First-principles data

## cleavage of the B–O bond by HF in water for the B(OH)2-OB(OH)2 cluster model of B2O3, with 3 extra explicit water molecules and 1 M etchant, via an associative route
B3LYP-D4/C-PCM results
remark: this method missed its lab check
Gibbs free energy rise ΔG (25 °C, between the two barrier-defining points of ωB97M-V): 46.7 kJ mol⁻¹